First-principles data

a shorted capacitor of polar (Pca21) Hf0.5Zr0.5O2 (001) between Pt(110) electrodes, 8 cation planes thick, ordered alloy, fcc Pt strained to fit the film, abrupt single-domain model, polarization counted from cubic fluorite, polarized from bottom to top, with one O moved from the film's outermost layer into the electrode at the top interface, one per 79 Å², neutral cell, planes counted from the interface that the polarization points away from | r²SCAN+rVV10 (remark: not checked against measurements; the electrode is strained by up to 5.7%; an electrode reconstructed; the defect is spread over several sites) | layer-resolved defect-induced band shift vs. EF (cation layer 1): -0.04 eV | layer-resolved defect-induced band shift vs. EF (cation layer 2): -0.07 eV | layer-resolved defect-induced band shift vs. EF (cation layer 3): -0.10 eV | layer-resolved defect-induced band shift vs. EF (cation layer 4): -0.13 eV | layer-resolved defect-induced band shift vs. EF (cation layer 5): -0.16 eV | layer-resolved defect-induced band shift vs. EF (cation layer 6): -0.21 eV